Simulation summary

formula  space group  case  method  remark  integrated spin density summed over all B sites [electrons]  integrated spin density summed over all N sites [electrons]  integrated spin density summed over all O sites [electrons]  integrated spin density summed over all Si sites [electrons]
h-boron nitride  P63/mmc  O-Si pair (O_N–Si_B), q = -1, S = 1/2, approximately C1 symmetry, experimental lattice  PBEsol on HSE06 geometries  this charge is never the stable one  0.33  0.15  0.07  0.44